hexagonal Al3Y [P6_3/mmc], anti-site disordering, chemical long-range order 0.00 on a scale from 0 for random to 1 for ordered | r2SCAN on PBEsol geometries (remark: the lattice partly rebuilt itself on relaxing; a cell changed shape, which a film might not allow) | approximate Y share of the projected DOS at the Fermi level: 69 % | approximate Al share of the projected DOS at the Fermi level: 31 %
orthorhombic TiSi2 [Fddd], hafnium atoms randomly occupying titanium lattice sites, 6.2 defects per 100 lattice sites, i.e. 19% of the Ti sublattice | r2SCAN on PBEsol geometries | approximate Ti share of the projected DOS at the Fermi level: 71 % | approximate Si share of the projected DOS at the Fermi level: 19 % | approximate Hf share of the projected DOS at the Fermi level: 10 %